- molybdenum pentafluoride [C2/c], neutral Ar in an interstitial position (Ar_i), 36-atom cell: rVV10 calculated widest gap near the Fermi level 2.454 eV, calculated gap between filled and empty levels 0.000 eV
- Cd2PbGeP4 [I-4]: MS-PBEl volume 25.1 Å³ per atom